Simulation summary

| Crystal | Case | Functional | Remark | Total Bader charge of the atoms that came from the gas (with the products adsorbed) [e] |
|---|---|---|---|---|
| α-quartz SiO2(0001) with 9.7 geminal silanols per nm² | etch step (*O)2SiF2 + Cl2(g) → (*O)SiClF2 + *OCl (Cl2 breaking the Si-O back bond), 1.44 nm² cell | r²SCAN+rVV10 | a ligand bridges two atoms, which the equation doesn't show; charges from the smooth valence density | -0.47 |